First-principles data

Calculations on a neutral Kr atom interacting with a neutral Tl atom in vacuum (lowest-energy state found, with respect to the isolated atoms) with scalar-relativistic r2SCAN (remark: not checked against measurements) yield an interaction energy (0.8 Å apart) of 668.1 eV, an interaction energy (0.9 Å apart) of 414.0 eV and an interaction energy (1 Å apart) of 261.7 eV.
With scalar-relativistic Hartree-Fock, we obtain for a neutral Cu atom interacting with a neutral Os atom in vacuum (lowest-energy state found, with respect to the isolated atoms) (remark: not checked against measurements; lacks spin-orbit coupling, which matters here) an interaction energy (1 Å apart) of 154.1 eV, an interaction energy (1.1 Å apart) of 96.22 eV, an interaction energy (1.2 Å apart) of 61.36 eV, an interaction energy (1.3 Å apart) of 40.10 eV, an interaction energy (1.4 Å apart) of 27.05 eV and an interaction energy (1.5 Å apart) of 17.76 eV.
Calculations on a neutral Ag atom interacting with a neutral Re atom in vacuum (lowest-energy state found, with respect to the isolated atoms) with scalar-relativistic r2SCAN (remark: not checked against measurements) yield an interaction energy (0.9 Å apart) of 415.8 eV and an interaction energy (1 Å apart) of 254.2 eV.
With scalar-relativistic LDA, we obtain for an isolated pair of neutral C and Ba atoms (lowest electronic state found, relative to the separate atoms) (remark: not checked against measurements) an interaction energy (0.15 Å apart) of 10848.2 eV, an interaction energy (0.2 Å apart) of 6239.3 eV, an interaction energy (0.25 Å apart) of 3852.2 eV, an interaction energy (0.3 Å apart) of 2535.5 eV, an interaction energy (0.35 Å apart) of 1763.1 eV and an interaction energy (0.4 Å apart) of 1271.5 eV.
With scalar-relativistic ωB97M-V, we obtain for a neutral K atom interacting with a neutral Co atom in vacuum (lowest-energy state found, with respect to the isolated atoms) (remark: not checked against measurements) an interaction energy (1.8 Å apart) of 2.030 eV, an interaction energy (2 Å apart) of 0.742 eV, an interaction energy (2.2 Å apart) of -0.035 eV and an interaction energy (2.4 Å apart) of -0.515 eV.
With scalar-relativistic r2SCAN, we obtain for an isolated pair of neutral N and Ne atoms (lowest electronic state found, relative to the separate atoms) (remark: not checked against measurements) an interaction energy (0.3 Å apart) of 767.8 eV, an interaction energy (0.35 Å apart) of 538.7 eV, an interaction energy (0.4 Å apart) of 381.8 eV, an interaction energy (0.45 Å apart) of 273.6 eV, an interaction energy (0.5 Å apart) of 198.1 eV and an interaction energy (0.6 Å apart) of 107.4 eV.
With scalar-relativistic PBE0, we obtain for a neutral Ca atom interacting with a neutral Sn atom in vacuum (lowest-energy state found, with respect to the isolated atoms) (remark: not checked against measurements) an interaction energy (2 Å apart) of 3.997 eV, an interaction energy (2.2 Å apart) of 1.555 eV, an interaction energy (2.4 Å apart) of -0.089 eV and an interaction energy (2.6 Å apart) of -0.959 eV.
Calculations on a neutral Ca atom interacting with a neutral Sb atom in vacuum (lowest-energy state found, with respect to the isolated atoms) with scalar-relativistic Hartree-Fock (remark: not checked against measurements) yield an interaction energy (0.25 Å apart) of 10517.8 eV, an interaction energy (0.3 Å apart) of 6898.8 eV, an interaction energy (0.35 Å apart) of 4654.6 eV, an interaction energy (0.4 Å apart) of 3273.3 eV, an interaction energy (0.45 Å apart) of 2382.5 eV and an interaction energy (0.5 Å apart) of 1787.3 eV.
Calculations on a neutral K atom interacting with a neutral Ta atom in vacuum (lowest-energy state found, with respect to the isolated atoms) with scalar-relativistic r2SCAN (remark: not checked against measurements) yield an interaction energy (0.3 Å apart) of 7987.0 eV, an interaction energy (0.35 Å apart) of 5329.3 eV, an interaction energy (0.4 Å apart) of 3669.1 eV, an interaction energy (0.45 Å apart) of 2569.4 eV, an interaction energy (0.5 Å apart) of 1838.1 eV and an interaction energy (0.6 Å apart) of 1010.9 eV.
With scalar-relativistic MP2, we obtain for an isolated pair of neutral Mg and Br atoms (lowest electronic state found, relative to the separate atoms) (remark: not checked against measurements) an interaction energy (2 Å apart) of -2.082 eV and an interaction energy (2.2 Å apart) of -2.881 eV.
With scalar-relativistic ωB97M-V, we obtain for an isolated pair of neutral Ne and Cr atoms (lowest electronic state found, relative to the separate atoms) (remark: not checked against measurements) an interaction energy (2.6 Å apart) of 0.192 eV and an interaction energy (2.8 Å apart) of 0.128 eV.
With scalar-relativistic MP2, we obtain for a neutral Ti atom interacting with a neutral Rh atom in vacuum (lowest-energy state found, with respect to the isolated atoms) (remark: not checked against measurements; less sure, as one determinant describes the pair poorly; far from CCSD(T), as second order isn't enough) an interaction energy (1.4 Å apart) of 5.633 eV and an interaction energy (1.6 Å apart) of -3.318 eV.
Calculations on an isolated pair of neutral Ge and Ag atoms (lowest electronic state found, relative to the separate atoms) with scalar-relativistic LDA (remark: not checked against measurements) yield an interaction energy (2.2 Å apart) of -2.461 eV.
Calculations on an isolated pair of neutral Ar and Y atoms (lowest electronic state found, relative to the separate atoms) with scalar-relativistic PBE0 (remark: not checked against measurements) yield an interaction energy (0.6 Å apart) of 754.5 eV, an interaction energy (0.7 Å apart) of 475.5 eV, an interaction energy (0.8 Å apart) of 311.1 eV, an interaction energy (0.9 Å apart) of 205.5 eV, an interaction energy (1 Å apart) of 136.7 eV and an interaction energy (1.1 Å apart) of 93.16 eV.
Calculations on a neutral N atom interacting with a neutral Pd atom in vacuum (lowest-energy state found, with respect to the isolated atoms) with scalar-relativistic r2SCAN (remark: not checked against measurements) yield an interaction energy (1 Å apart) of 35.77 eV, an interaction energy (1.1 Å apart) of 19.81 eV, an interaction energy (1.2 Å apart) of 10.11 eV, an interaction energy (1.3 Å apart) of 4.234 eV, an interaction energy (1.4 Å apart) of 0.776 eV and an interaction energy (1.5 Å apart) of -1.150 eV.
Calculations on a neutral W atom interacting with a neutral Pt atom in vacuum (lowest-energy state found, with respect to the isolated atoms) with scalar-relativistic Hartree-Fock (remark: not checked against measurements) yield an interaction energy (0.45 Å apart) of 7603.3 eV, an interaction energy (0.5 Å apart) of 5342.3 eV, an interaction energy (0.6 Å apart) of 2700.4 eV, an interaction energy (0.7 Å apart) of 1478.5 eV, an interaction energy (0.8 Å apart) of 845.8 eV and an interaction energy (0.9 Å apart) of 498.1 eV.
Calculations on a neutral N atom interacting with a neutral Ge atom in vacuum (lowest-energy state found, with respect to the isolated atoms) with scalar-relativistic CCSD(T) (remark: not checked against measurements) yield an interaction energy (1.5 Å apart) of -2.774 eV.
Calculations on a neutral S atom interacting with a neutral Cl atom in vacuum (lowest-energy state found, with respect to the isolated atoms) with scalar-relativistic ωB97M-V (remark: not checked against measurements) yield an interaction energy (0.45 Å apart) of 905.3 eV, an interaction energy (0.5 Å apart) of 674.5 eV, an interaction energy (0.6 Å apart) of 403.4 eV, an interaction energy (0.7 Å apart) of 260.9 eV, an interaction energy (0.8 Å apart) of 175.9 eV and an interaction energy (0.9 Å apart) of 117.4 eV.
Calculations on a neutral Na atom interacting with a neutral Ar atom in vacuum (lowest-energy state found, with respect to the isolated atoms) with scalar-relativistic r2SCAN (remark: not checked against measurements) yield an interaction energy (0.4 Å apart) of 963.0 eV, an interaction energy (0.45 Å apart) of 731.2 eV, an interaction energy (0.5 Å apart) of 544.5 eV, an interaction energy (0.6 Å apart) of 306.9 eV, an interaction energy (0.7 Å apart) of 184.1 eV and an interaction energy (0.8 Å apart) of 117.9 eV.
Calculations on a neutral Cr atom interacting with a neutral Ni atom in vacuum (lowest-energy state found, with respect to the isolated atoms) with scalar-relativistic PBE0 (remark: not checked against measurements) yield an interaction energy (1.2 Å apart) of 23.06 eV, an interaction energy (1.3 Å apart) of 13.76 eV, an interaction energy (1.4 Å apart) of 8.076 eV, an interaction energy (1.5 Å apart) of 4.660 eV, an interaction energy (1.6 Å apart) of 2.596 eV and an interaction energy (1.8 Å apart) of 0.473 eV.
Calculations on a neutral Y atom interacting with a neutral Ru atom in vacuum (lowest-energy state found, with respect to the isolated atoms) with scalar-relativistic LDA (remark: not checked against measurements) yield an interaction energy (0.3 Å apart) of 10285.2 eV, an interaction energy (0.35 Å apart) of 6964.2 eV, an interaction energy (0.4 Å apart) of 4953.8 eV, an interaction energy (0.45 Å apart) of 3479.3 eV, an interaction energy (0.5 Å apart) of 2494.8 eV and an interaction energy (0.6 Å apart) of 1393.5 eV.
With scalar-relativistic CCSD(T), we obtain for a neutral Kr atom interacting with a neutral I atom in vacuum (lowest-energy state found, with respect to the isolated atoms) (remark: not checked against measurements) an interaction energy (0.9 Å apart) of 375.3 eV, an interaction energy (1 Å apart) of 248.2 eV, an interaction energy (1.1 Å apart) of 170.0 eV, an interaction energy (1.2 Å apart) of 118.3 eV, an interaction energy (1.3 Å apart) of 82.90 eV and an interaction energy (1.4 Å apart) of 58.27 eV.
With scalar-relativistic PBE0, we obtain for an isolated pair of neutral He and Cd atoms (lowest electronic state found, relative to the separate atoms) (remark: not checked against measurements) an interaction energy (1.3 Å apart) of 6.909 eV, an interaction energy (1.4 Å apart) of 4.897 eV, an interaction energy (1.5 Å apart) of 3.544 eV, an interaction energy (1.6 Å apart) of 2.611 eV, an interaction energy (1.8 Å apart) of 1.476 eV and an interaction energy (2 Å apart) of 0.860 eV.
Calculations on a neutral Ar atom interacting with a neutral Xe atom in vacuum (lowest-energy state found, with respect to the isolated atoms) with scalar-relativistic PBE0 (remark: the same calculation in r2SCAN missed its lab check on noble gases' repulsion below 80 eV) yield an interaction energy (0.25 Å apart) of 10010.1 eV, an interaction energy (0.3 Å apart) of 6593.4 eV, an interaction energy (0.35 Å apart) of 4448.5 eV, an interaction energy (0.4 Å apart) of 3129.1 eV, an interaction energy (0.45 Å apart) of 2283.3 eV and an interaction energy (0.5 Å apart) of 1718.7 eV.
With scalar-relativistic LDA, we obtain for an isolated pair of neutral N and Ti atoms (lowest electronic state found, relative to the separate atoms) (remark: not checked against measurements) an interaction energy (1.4 Å apart) of -6.527 eV.
Calculations on a neutral Ge atom interacting with a neutral Se atom in vacuum (lowest-energy state found, with respect to the isolated atoms) with scalar-relativistic ωB97M-V (remark: not checked against measurements) yield an interaction energy (2 Å apart) of -4.694 eV.
With scalar-relativistic Hartree-Fock, we obtain for a neutral Be atom interacting with a neutral F atom in vacuum (lowest-energy state found, with respect to the isolated atoms) (remark: not checked against measurements) an interaction energy (0.6 Å apart) of 71.75 eV, an interaction energy (0.7 Å apart) of 37.27 eV, an interaction energy (0.8 Å apart) of 17.44 eV, an interaction energy (0.9 Å apart) of 6.340 eV, an interaction energy (1 Å apart) of 0.285 eV and an interaction energy (1.1 Å apart) of -2.873 eV.
With scalar-relativistic Hartree-Fock, we obtain for an isolated pair of neutral Mg and Zn atoms (lowest electronic state found, relative to the separate atoms) (remark: not checked against measurements) an interaction energy (0.2 Å apart) of 6885.3 eV, an interaction energy (0.25 Å apart) of 4390.0 eV, an interaction energy (0.3 Å apart) of 2869.9 eV, an interaction energy (0.35 Å apart) of 1942.4 eV, an interaction energy (0.4 Å apart) of 1359.1 eV and an interaction energy (0.45 Å apart) of 975.9 eV.
Calculations on an isolated pair of neutral Ti and Ba atoms (lowest electronic state found, relative to the separate atoms) with scalar-relativistic CCSD(T) (remark: not checked against measurements) yield an interaction energy (0.9 Å apart) of 270.0 eV, an interaction energy (1 Å apart) of 179.3 eV, an interaction energy (1.1 Å apart) of 118.3 eV, an interaction energy (1.2 Å apart) of 80.04 eV, an interaction energy (1.8 Å apart) of 7.853 eV and an interaction energy (2 Å apart) of 3.314 eV.
Calculations on a neutral F atom interacting with a neutral V atom in vacuum (lowest-energy state found, with respect to the isolated atoms) with scalar-relativistic ωB97M-V (remark: not checked against measurements) yield an interaction energy (0.9 Å apart) of 46.09 eV, an interaction energy (1 Å apart) of 26.72 eV, an interaction energy (1.1 Å apart) of 14.12 eV, an interaction energy (1.2 Å apart) of 5.947 eV, an interaction energy (1.3 Å apart) of 0.849 eV and an interaction energy (1.4 Å apart) of -2.160 eV.
With scalar-relativistic CCSD(T), we obtain for a neutral He atom interacting with a neutral Fe atom in vacuum (lowest-energy state found, with respect to the isolated atoms) (remark: not checked against measurements) an interaction energy (0.25 Å apart) of 754.7 eV, an interaction energy (0.3 Å apart) of 492.2 eV, an interaction energy (0.35 Å apart) of 331.6 eV, an interaction energy (0.4 Å apart) of 230.4 eV, an interaction energy (0.45 Å apart) of 164.8 eV and an interaction energy (0.5 Å apart) of 121.1 eV.
Calculations on an isolated pair of neutral B and Pb atoms (lowest electronic state found, relative to the separate atoms) with scalar-relativistic CCSD(T) (remark: not checked against measurements) yield an interaction energy (0.7 Å apart) of 235.8 eV.